At the EAM (force field) level, CoCuAl [F-43m] shows a volume of 15.3 Å^3/atom.

At the optPBE-vdW level, Mg2Ga2O2Se3 [P-3m1] shows a shear modulus (VRH average) of 12.93 GPa, a polycrystalline Young's modulus (Hill) of 35.00 GPa, a second-order elastic constant C11 of 83.23 GPa, a second-order elastic constant C12 of 57.44 GPa, a second-order elastic constant C13 of 13.21 GPa and a second-order elastic constant C33 of 53.31 GPa.